Computed values

[scalar-relativistic LDA] an isolated pair of neutral Pd and Lu atoms, lowest electronic state found, relative to the separate atoms (remark: not checked against measurements): interaction energy (1.4 Å apart) = 27.53 eV, interaction energy (1.5 Å apart) = 14.93 eV, interaction energy (1.6 Å apart) = 7.016 eV, interaction energy (1.8 Å apart) = -0.927 eV, interaction energy (2 Å apart) = -3.789 eV, interaction energy (2.2 Å apart) = -4.577 eV
[scalar-relativistic PBE0] isolated neutral Zn–Cs atom pair, lowest state found, E(AB) − E(A) − E(B) (remark: not checked against measurements): interaction energy (0.7 Å apart) = 773.3 eV, interaction energy (0.8 Å apart) = 467.5 eV, interaction energy (0.9 Å apart) = 284.9 eV, interaction energy (1 Å apart) = 178.3 eV, interaction energy (1.1 Å apart) = 115.4 eV, interaction energy (1.2 Å apart) = 77.08 eV
[scalar-relativistic Hartree-Fock] isolated neutral B–Sc atom pair, lowest state found, E(AB) − E(A) − E(B) (remark: not checked against measurements): interaction energy (1.4 Å apart) = 5.764 eV, interaction energy (1.5 Å apart) = 3.671 eV, interaction energy (1.6 Å apart) = 2.118 eV, interaction energy (1.8 Å apart) = 0.190 eV
[scalar-relativistic r2SCAN] isolated neutral Ag–In atom pair, lowest state found, E(AB) − E(A) − E(B) (remark: not checked against measurements): interaction energy (0.35 Å apart) = 8834.8 eV, interaction energy (0.4 Å apart) = 6093.2 eV, interaction energy (0.45 Å apart) = 4401.4 eV, interaction energy (0.5 Å apart) = 3277.6 eV, interaction energy (0.6 Å apart) = 1869.5 eV, interaction energy (0.7 Å apart) = 1070.2 eV